1. CdMgGe2O6 (R3, No. 146): SCAN (remark: doubtful: it includes the strain energy of another functional's geometry) mixing energy relative to CdGeO3 and MgGeO3 in the R-3 structure 17.44 meV atom⁻¹